Calculated properties

Q: What does r2SCAN+U give for a neutral missing Mo atom in wolframite-type MoMnO₄ (space group P2/c)?
A: The change of the net moment by a vacancy is 0.00 μB.

Task: estimate the HSE06 result for InCdAsS (space group Pmn2₁).
Answer: computed band gap 0.85 eV

Q: What does r2SCAN give for the (001) surface of epsilon-V₄Ag₂O₁₁ (against: InP) (remark: from the mean of two faces 0.7 eV apart)?
A: The semilocal ionisation energy is 6.74 eV and the semilocal electron affinity is 5.68 eV.

Task: estimate the r2SCAN result for the (202̄1) surface of Ir₃Ni₂Sr (space group P6/mmm) (without spin polarization).
Answer: work function 3.92 eV

Task: estimate the the study of doping limits (r2SCAN, against HSE06's band edges) result for Cu₃AsS₄ (space group I4̄2m).
Answer: n-type doping limit below the conduction-band bottom 0.14 eV, p-type doping limit above the valence-band top -1.17 eV and lower doping limit -1.17 eV

Q: What does r2SCAN+U give for olivine-type CoCaGeO₄?
A: The shear modulus is 48 GPa and the Young's modulus is 125 GPa.

Task: estimate the r2SCAN result for the (100) surface of HfTiC (space group C2/m).
Answer: surface energy 1.81 J/m²

Q: What does r2SCAN+U give for MoSr₂O₅ (space group P1)?
A: The energy of a vacancy of O in a face is 3.84 eV.